Simulation summary

crystal  space group  method  result
Nd3Ru2Ge2  Pbcm  r2SCAN  ρ × λ (worst axis) 82.3 ×10⁻¹⁶ Ω m²
PuRh₂Si₂  I4/mmm, no. 139  r2SCAN  average Bader volume of Pu 19.6 Å³; average Bader volume of Rh 18.0 Å³; average Bader volume of Si 13.7 Å³
Y4As3  R-3m  r2SCAN+rVV10  density of electronic states at εF 0.38 per eV per atom
Mg₃TiPd₄  P4/mmm, no. 123  r2SCAN  shortest Ti–Pd distance 2.68 angstrom; shortest Mg–Pd distance 2.74 angstrom
Mg₂GaSn₃  P4/mmm, no. 123  r2SCAN  average Bader volume of Mg 7.9 Å³; average Bader volume of Ga 21.4 Å³; average Bader volume of Sn 34.4 Å³
Pt₂Cu₃  C2/m, no. 12  r2SCAN  volume 13 Å^3/atom
Rb₂CuBr₄  P4/mmm, no. 123  r2SCAN+U+rVV10  shortest Cu–Br distance 2.43 angstrom; shortest Rb–Br distance 3.48 angstrom
BaRhCuSb₂  P4/nmm, no. 129  r2SCAN  spectral reflectance R(λ) at 450 nm 45 %; spectral reflectance R(λ) at 550 nm 40 %; spectral reflectance R(λ) at 633 nm 48 %; spectral reflectance R(λ) at 650 nm 49 %